formula; case; functional; remark; quadrupole coupling C_Q of ⁷¹Ga [MHz]; field-gradient asymmetry η
Ga-Zn-O in the amorphous phase (Ga:Zn at. ratio 5:1); "Ga atom (bonded to 4 O; 2.87 Å from the defect) at an O vacancy (charge +2; the missing O was bonded to 3 Ga; nearest metals Ga at 1.9 Å, Ga at 2.8 Å, Ga at 2.9 Å, Ga at 3.1 Å and Ga at 3.6 Å)"; r²SCAN; "such values missed their lab check; a learned potential made the glass; includes a lasting rearrangement of the glass"; -28.8; 0.56